Simulation summary

trigonal PuKRbBr6 (space group P-31c, no. 163)
functional: r2SCAN+rVV10
in-plane (ab) hole effective mass: 8.0 m_0
effective mass of holes in the c direction: 2.0 m_0

BiCdBr (space group Cm)
functional: r2SCAN shifted to the HSE06 gap + SOC
calculated energy difference ΔE (absorption onset minus band gap): 0.25 eV
E_onset (direct absorption, α = 10/μm): 1.26 eV
absorption coefficient at 589 nm from direct transitions: 21 per μm
ideal solar cell efficiency for a 0.5 μm thick absorber with direct absorption only: 12.5 %

CrSnMoO6 (space group P42nm)
functional: r2SCAN+U
TC: 74 K
mean-field ordering temperature: 138 K
Curie–Weiss temperature: 88 K
bandwidth of the spin-wave dispersion: 107 meV
spin-wave stiffness: 50 meV Å²
exchange stiffness A: 0.81 pJ/m

orthorhombic CoNbAs (space group Pnma, no. 62)
functional: r²SCAN
remark: metallic, and in good metals electrons carry most of the heat
Pugh's ratio B/G: 2.20
longitudinal sound velocity: 6.16 km/s
transverse speed of sound: 3.28 km/s
average acoustic velocity: 3.66 km/s
θD: 453 K
theoretical minimum κL: 1.2 W/m·K

monoclinic SnAuY2 (space group P21/m, no. 11)
functional: r²SCAN
average volume per atom: 26 A^3/atom

tetragonal BiIn3 (space group P4/mmm, no. 123)
functional: r2SCAN+rVV10
maximum ρλ over the transport axes: 9.58 ×10⁻¹⁶ Ω m²

orthorhombic UCuLiS4 (space group Imm2, no. 44)
functional: r²SCAN
energy above hull (E_hull): 87 meV/atom
E_coh per atom: 4.39 eV atom⁻¹
ρ: 4.98 g/cm³
DFT+SOC formation energy: -1.155 eV atom⁻¹

C12H11ClO4S (space group P-1)
functional: r2SCAN+rVV10
electron density-of-states effective mass: 2.8 m_0
conduction band effective density of states Nc at room temperature: 1.2e+20 cm^-3
energy separation between the two lowest conduction bands: 0.26 eV
effective hole mass: 6.1 m_0
valence band DOS mass: 6.1 m_0
valence band effective density of states Nv at room temperature: 3.8e+20 cm^-3